Simulation summary

Task: estimate the HSE06 on r²SCAN geometries result for a Zn atom (bonded to 4 O at 1.88 to 2.07 Å) in amorphous InGaZnO4 of low density (5.53 g/cm³) (defect-free, quenched sample 4) (remark: such values missed their lab check; a learned potential made the glass).
Answer: quadrupole coupling C_Q of ⁶⁷Zn 28.7 MHz

Task: estimate the DFT (r2SCAN) result for a Zn atom (bonded to 5 O; 2.70 Å from the defect) at an O vacancy holding one H (charge -1; as H on metal; the missing O was bonded to 1 Ga and 2 Zn; nearest metals Ga at 1.5 Å, Zn at 1.7 Å, Zn at 1.8 Å, Zn at 2.7 Å and Ga at 3.3 Å) in a-In–Ga–Zn–O with cation ratio In:Ga:Zn = 1:3:6 (remark: such values missed their lab check; a learned potential made the glass; metals trap two of the electrons, and in HSE06 such forms are almost never as stable as charge +1).
Answer: quadrupole coupling C_Q of ⁶⁷Zn 19.5 MHz and field-gradient asymmetry η 0.87

Q: What does HSE06 on r²SCAN geometries give for a Zn atom (neighbours O at 1.88, 1.95, 1.99 and 2.00 Å; nearest metal Zn at 2.70 Å; 3.9 Å from the defect) at interstitial H (charge +1; as a hydroxyl; nearest metals Zn at 2.5 Å, In at 2.6 Å, Ga at 2.7 Å, In at 2.8 Å and Zn at 2.9 Å) in a-In–Ga–Zn–O with cation ratio In:Ga:Zn = 1:1:4 (remark: such values missed their lab check; a learned potential made the glass)?
A: The quadrupole coupling C_Q of ⁶⁷Zn is -15.1 MHz and the field-gradient asymmetry η is 0.35.

Q: What does HSE06 on r²SCAN geometries give for a Zn atom (with a share of the trapped electrons; neighbours O at 1.94 and 1.98 Å; nearest metal Ga at 2.43 Å; 1.22 Å from the defect) at an O vacancy holding one H (charge -1; as H on metal; the missing O was bonded to 2 Ga and 1 Zn; nearest metals Zn at 1.2 Å, Ga at 1.8 Å, Ga at 2.2 Å, Zn at 3.1 Å and Zn at 3.6 Å) in a-In–Ga–Zn–O with cation ratio In:Ga:Zn = 1:3:2 (remark: such values missed their lab check; a learned potential made the glass; metals trap two of the electrons, and in HSE06 such forms are almost never as stable as charge +1; includes a lasting rearrangement of the glass)?
A: The quadrupole coupling C_Q of ⁶⁷Zn is 45.9 MHz and the field-gradient asymmetry η is 0.27.

Task: estimate the HSE06 on r²SCAN geometries result for a Zn atom (bonded to 4 O at 1.95 to 2.18 Å) in a-GaZnO (Ga:Zn = 1:5) (pristine, quenched model 2) (remark: such values missed their lab check; a learned potential made the glass).
Answer: quadrupole coupling C_Q of ⁶⁷Zn 20.7 MHz

Task: estimate the r²SCAN with semicore states result for a Zn atom (bonded to 4 O at 1.92 to 2.23 Å) in a-GaZnO (Ga:Zn = 2:1) (pristine, quenched model 1) (remark: such values missed their lab check; a learned potential made the glass).
Answer: quadrupole coupling C_Q of ⁶⁷Zn 30.1 MHz

Q: What does LAK on r²SCAN geometries give for a Zn atom (bonded to 4 O at 1.89 to 2.03 Å) in a-InZnO (In:Zn = 1:3) (pristine, quenched model 2) (remark: such values missed their lab check; a learned potential made the glass)?
A: The quadrupole coupling C_Q of ⁶⁷Zn is 18.4 MHz.

Task: estimate the HSE06 on r²SCAN geometries result for a Zn atom (bonded to 4 O at 1.88 to 2.17 Å) in a-In–Ga–Zn–O with cation ratio In:Ga:Zn = 1:1:2 (pristine, quenched model 3) (remark: such values missed their lab check; a learned potential made the glass).
Answer: quadrupole coupling C_Q of ⁶⁷Zn 31.1 MHz

Task: estimate the DFT (r2SCAN) result for a Zn atom (bonded to 4 O; 3.99 Å from the defect) at interstitial H (charge -1; as a hydroxyl; nearest metals In at 2.6 Å, Zn at 2.6 Å, In at 2.6 Å, In at 2.6 Å and Zn at 2.7 Å) in a-In–Ga–Zn–O with cation ratio In:Ga:Zn = 2:1:1 (remark: such values missed their lab check; a learned potential made the glass; it may ionize in a larger cell; metals trap two of the electrons, and in HSE06 such forms are almost never as stable as charge +1).
Answer: quadrupole coupling C_Q of ⁶⁷Zn 25.4 MHz and field-gradient asymmetry η 0.43